First-principles data

According to PBEsol, PtSnTaS6 (space group P3m1) has a mean density of states in a window of roughly ±0.2 eV centred on EF of 0.234 states/eV per atom. At the PBE level, ordered Hf0.75Ti0.25N (space group C2/m) (-0.75% isotropic strain within the (010) plane) shows a mean density of states in a window of roughly ±0.2 eV centred on EF of 0.377 states/eV per atom, an energy difference ΔE with respect to the unstrained lattice of 2.036 meV per atom and a mean in-plane normal stress in the tension-positive convention of -3.877 GPa.